r²SCAN predicts that TaRu in No. 123 has an enthalpy of formation of -0.35 eV/atom. r2SCAN+rVV10 predicts that Rb2U3O8(TeO3)2 in P-1 has an enthalpy of formation of -2.58 eV/atom. r2SCANh gives ordered PtSe0.5S0.5 in No. 115 an enthalpy of formation of -0.53 eV/atom. r²SCAN predicts that vanadium(II) sulfide (VS) in No. 194 has an enthalpy of formation of -1.32 eV/atom. Experimentally, it has a formation enthalpy of -188 kJ/mol (B8, 298 K).